[r2SCAN+U] Co1 Ga1 La2 O6 (R-3, no. 148): shear modulus μ = 74 GPa, modulus of elasticity = 197 GPa
[the study of a defect (r2SCAN, against HSE06's band edges)] Li6 O7 Pb2 (P-1, no. 2), O monovacancy (V_O): oxygen vacancy formation energy (oxygen-poor limit, E_F at midgap) = 0.31 eV
[r2SCAN meta-GGA] ζ-Ta4C3 (R-3m, no. 166): enthalpy of formation = -0.7 eV/atom
[r2SCAN+U] Ac3 Al2 Fe1 O9 (P-3m1, no. 164): magnetic moment per atom = 0.0 μ_B/atom
[r2SCAN+rVV10] Li3TlGa2O6 (Pc): enthalpy of formation = -1.9 eV/atom
[HSEsol] In2Ge2O7 (Fd-3m): theoretical minimum direct band gap = 3.30 eV, theoretical E_g (with SOC) = 3.29 eV, crystallographic density D_x = 7.20 g/cm3, energy relative to competing phases = -2 meV per atom; vs observed: In2Ge2O7 (C2/m): band gap = 4.43 eV
[DFT-LDA] B5 Be3 Mo4 (P63/mmc, no. 194): enthalpy of formation = -0.4 eV/atom
[r2SCAN meta-GGA] Au4 Ni1 Pd4 Ta1 (Cmmm, no. 65): theoretical E_gap = 0.0 eV
[an optimally tuned hybrid] Be3 Cl3 P1 S2 Si1 (I212121, no. 24): theoretical E_gap = 5.0 eV
[r2SCAN+rVV10] Cu8 Mo3 Te16 W1 (P-4m2, no. 115), neutral Cu monovacancy (V_Cu): total magnetic moment change ΔM upon vacancy formation = 0.00 μ_B
[r2SCAN meta-GGA] cubic strontium molybdenum trioxide, (211) slab: surface energy σ = 1.5 J/m2
[r2SCAN meta-GGA] Ce2 N3 Zr1 (P-3m1, no. 164), (10-12) slab (remark: on (10−12), next to Ce, N and Zr): r2SCAN N2(g) dissociative chemisorption barrier = 1.65 eV, activation barrier E_a for N2(ads) dissociation calculated with the r2SCAN functional = 2.24 eV, r2SCAN saddle-point energy for N2 dissociation = 1.650 eV, r²SCAN co-adsorption energy of adjacent N2 fragments = 1.22 eV